DFT results

SrAu<sub>5</sub> (P6/mmm) | PBE (remark: doubtful) | electronic density of states near the Fermi level (within about 0.2 eV): 0.395 states/eV per atom
melilite-type La<sub>2</sub>Si<sub>3</sub>N<sub>4</sub>O<sub>3</sub> | PBE | average volume per atom: 13.2 Å^3/atom